* NiPt2 (space group P-3m1): r2SCAN meta-GGA plasma energy ħω_p 6.75 eV, vF,rms 7.16 ×10⁵ m/s, figure of merit ρ0λ 8.10 ×10⁻¹⁶ Ω m², lowest plasma frequency ωp 2.88 eV, largest principal plasma frequency 8.01 eV, ρλ product along the best axis 5.81 ×10⁻¹⁶ Ω m²
* Ti3Ir4Al (space group Pmma): r2SCAN meta-GGA plasma energy ħω_p 3.55 eV, vF,rms 3.13 ×10⁵ m/s, figure of merit ρ0λ 13.0 ×10⁻¹⁶ Ω m², lowest plasma frequency ωp 2.16 eV, largest principal plasma frequency 4.15 eV, ρλ product along the best axis 9.83 ×10⁻¹⁶ Ω m²
* IrZr4N2 (space group Cmcm): r2SCAN meta-GGA plasma energy ħω_p 3.39 eV, vF,rms 4.05 ×10⁵ m/s, figure of merit ρ0λ 19.0 ×10⁻¹⁶ Ω m², lowest plasma frequency ωp 2.03 eV, largest principal plasma frequency 4.31 eV, ρλ product along the best axis 12.0 ×10⁻¹⁶ Ω m²
* CoFeTi2 (space group P4/mmm): r2SCAN meta-GGA plasma energy ħω_p 4.79 eV, vF,rms 5.13 ×10⁵ m/s, figure of merit ρ0λ 11.3 ×10⁻¹⁶ Ω m², lowest plasma frequency ωp 4.75 eV, largest principal plasma frequency 4.86 eV, ρλ product along the best axis 11.0 ×10⁻¹⁶ Ω m²
* CuSc3Si3 (space group C2/m): r2SCAN meta-GGA plasma energy ħω_p 2.06 eV, vF,rms 2.63 ×10⁵ m/s, figure of merit ρ0λ 34.5 ×10⁻¹⁶ Ω m², lowest plasma frequency ωp 1.63 eV, largest principal plasma frequency 2.58 eV, ρλ product along the best axis 21.8 ×10⁻¹⁶ Ω m²
* CuCeBaS4 (space group P21/m): r2SCAN meta-GGA plasma energy ħω_p 2.07 eV, vF,rms 4.59 ×10⁵ m/s, figure of merit ρ0λ 54.0 ×10⁻¹⁶ Ω m², lowest plasma frequency ωp 0.07 eV, largest principal plasma frequency 3.58 eV, ρλ product along the best axis 18.1 ×10⁻¹⁶ Ω m²
* Ag3RuLa4 (space group P4/mmm): r2SCAN meta-GGA plasma energy ħω_p 3.55 eV, vF,rms 3.96 ×10⁵ m/s, figure of merit ρ0λ 16.6 ×10⁻¹⁶ Ω m², lowest plasma frequency ωp 2.78 eV, largest principal plasma frequency 3.88 eV, ρλ product along the best axis 13.9 ×10⁻¹⁶ Ω m²
* TaW14Mo (space group Cmmm): r2SCAN meta-GGA plasma energy ħω_p 6.75 eV, vF,rms 8.94 ×10⁵ m/s, figure of merit ρ0λ 10.3 ×10⁻¹⁶ Ω m², lowest plasma frequency ωp 6.70 eV, largest principal plasma frequency 6.81 eV, ρλ product along the best axis 10.1 ×10⁻¹⁶ Ω m²
* In3PdBa (space group I4mm): r2SCAN meta-GGA plasma energy ħω_p 4.96 eV, vF,rms 7.24 ×10⁵ m/s, figure of merit ρ0λ 15.1 ×10⁻¹⁶ Ω m², lowest plasma frequency ωp 4.35 eV, largest principal plasma frequency 5.24 eV, ρλ product along the best axis 13.3 ×10⁻¹⁶ Ω m²
* Cu2O2F (space group C2/c): r2SCAN meta-GGA plasma energy ħω_p 0.93 eV, vF,rms 1.75 ×10⁵ m/s, figure of merit ρ0λ 104 ×10⁻¹⁶ Ω m², lowest plasma frequency ωp 0.43 eV, largest principal plasma frequency 1.32 eV, ρλ product along the best axis 55.4 ×10⁻¹⁶ Ω m²
* AlPt3Ti2 (space group Cmmm): r2SCAN meta-GGA plasma energy ħω_p 2.56 eV, vF,rms 2.36 ×10⁵ m/s, figure of merit ρ0λ 20.5 ×10⁻¹⁶ Ω m², lowest plasma frequency ωp 2.48 eV, largest principal plasma frequency 2.64 eV, ρλ product along the best axis 19.6 ×10⁻¹⁶ Ω m²
* Al4Mo (space group Cm): r2SCAN meta-GGA plasma energy ħω_p 2.04 eV, vF,rms 2.56 ×10⁵ m/s, figure of merit ρ0λ 35.9 ×10⁻¹⁶ Ω m², lowest plasma frequency ωp 1.17 eV, largest principal plasma frequency 2.77 eV, ρλ product along the best axis 22.3 ×10⁻¹⁶ Ω m²
* ordered Hf0.25Zr0.75As (space group P3m1): r2SCAN meta-GGA plasma energy ħω_p 2.95 eV, vF,rms 4.46 ×10⁵ m/s, figure of merit ρ0λ 27.6 ×10⁻¹⁶ Ω m², lowest plasma frequency ωp 2.25 eV, largest principal plasma frequency 3.24 eV, ρλ product along the best axis 23.7 ×10⁻¹⁶ Ω m²
* TaW2Se4S2 (space group R3m): r2SCAN+rVV10 plasma energy ħω_p 1.58 eV, vF,rms 2.75 ×10⁵ m/s, figure of merit ρ0λ 59.1 ×10⁻¹⁶ Ω m², lowest plasma frequency ωp 0.37 eV, largest principal plasma frequency 1.91 eV, ρλ product along the best axis 40.3 ×10⁻¹⁶ Ω m²
* Zn3Ir3Mg2 (space group Amm2): r2SCAN meta-GGA plasma energy ħω_p 3.74 eV, vF,rms 4.20 ×10⁵ m/s, figure of merit ρ0λ 17.9 ×10⁻¹⁶ Ω m², lowest plasma frequency ωp 3.13 eV, largest principal plasma frequency 4.25 eV, ρλ product along the best axis 14.0 ×10⁻¹⁶ Ω m²
* Pd6La2As (space group C2/m): r2SCAN meta-GGA plasma energy ħω_p 2.92 eV, vF,rms 2.91 ×10⁵ m/s, figure of merit ρ0λ 19.2 ×10⁻¹⁶ Ω m², lowest plasma frequency ωp 2.64 eV, largest principal plasma frequency 3.20 eV, ρλ product along the best axis 15.2 ×10⁻¹⁶ Ω m²